At the ωB97M-V/SMD//B3LYP-D4 level, the third transition state (TS3) for H₂O₂ cleaving the Zr-O bond of the Zr(OH)₃-OZr(OH)₃ cluster model of ZrO₂ in aqueous solution, with the O-O bond of H₂O₂ retained (3 further explicit waters, etchant at 1 mol/L, a path on which the metal first binds the new group; at this point: Zr-O forms, Zr-O breaks and H transfer) shows a Wiberg bond order (WBO) of the zirconium–oxygen bond to the leaving group of 0.10, a charge of the central Zr in Knizia's intrinsic atomic orbital scheme of 1.74 e, a partial charge on the leaving oxygen from intrinsic atomic orbital analysis of -0.84 e and a WBI of the forming Zr–O bond of 0.27.